Computed values

Task: estimate the GFN1-xTB (tight binding) result for SiGe3 [P3m1] (-0.75% (0001) biaxial strain).
Answer: volume per atom 23.5 Å3/atom

Task: estimate the r²SCAN result for ScLaO3 [P3m1] (remark: doubtful: the cell is unstable against strain in DFT).
Answer: elastic modulus C11 195.3 GPa, elastic modulus C12 157.9 GPa, elastic modulus C13 79.71 GPa, elastic modulus C33 139.1 GPa and elastic modulus C44 64.43 GPa

Q: What does PBE give for ε-Fe (+1.5% [11-20] uniaxial strain) (remark: doubtful)?
A: The electronic density of states near the Fermi level (within about 0.2 eV) is 1.288 states/eV per atom, the average band velocity magnitude at E_F is 3.549 10⁵ m/s, the E_strain is 3.159 meV/atom and the uniaxial stress σ (positive in tension) is 6.627 GPa.

Q: What does r²SCAN give for NbZrPbSnO6 [Imm2] (uniaxial [100] strain of +3%, laterally clamped)?
A: The mean nearest-neighbor separation is 2.088 Å, the shortest bond length from Sn to its first coordination sphere is 2.388 Å and the distance from tin to the furthest atom in its first coordination sphere is 2.388 Å.

Task: estimate the RPBE result for GaN.
Answer: calculated minimum vertical band gap 1.993 eV
As measured, it has a band gap of 3.39 eV (300 K).

Q: What does PBEsol give for Zr5S8Se2 [P-3m1] (constrained to the Sn5S8Se2 lattice)?
A: The conduction-band effective mass is 0.57 m_e.

Q: What does PBEsol give for Ge2InSb3Te4Se4 [Cm]?
A: The calculated E_gap is 0.00 eV.

Task: estimate the RPBE result for NiPtFe2 [Pmmm].
Answer: formation energy from the elements -0.18 eV atom⁻¹

Q: What does LDA give for a two-dimensional (2D) nanosheet of Bi2S3?
A: The calculated E_gap is 0.96 eV.

Q: What does PBE give for ZnHg2Pb3Te6 [P3m1]?
A: The crystal density is 6.362 g/cm^3, the mean nearest-neighbor separation is 2.909 Å, the a-axis lattice constant is 4.605 Å, the unit cell dimension c is 26.35 Å and the mean distance d_avg of the 4 nearest atoms from the Pb site is 3.172 Å.

Q: What does PBE+D3(BJ) give for Sn5CdO6 [Pmm2] (+0.5% biaxial strain in the (001) plane)?
A: The E_strain is 0.269 meV/atom and the mean in-plane normal stress in the tension-positive convention is 0.681 GPa.

Q: What does PBE+D3(BJ) give for As2SeTe2 [R-3m]?
A: The isotropic shear modulus μ (Hill approximation) is 29.94 GPa, the VRH Young's modulus is 73.32 GPa, the energy relative to the C2/m phase is -73.74 meV/atom and the Poisson's ratio (Voigt–Reuss–Hill average) is 0.224.